Calculated properties

crystal; space group; case; theory; remark; result
FrK4Br5; Immm; -; PBEsol; -; θD from elastic constants 142.7 K
Co2HfGa; P4/mmm; ε_biax = -1.5% in the (001) plane; MACE-MPA-0 (machine-learned potential); -; cell volume per atom 13.5 Å³ per atom
AuCu2; Immm; -; PBEsol; -; calculated band gap 0.00 eV
AgCuO2; Pmmm; -; RPA@r²SCAN; doubtful: it includes the strain energy of another functional's geometry; formation energy -0.36 eV atom⁻¹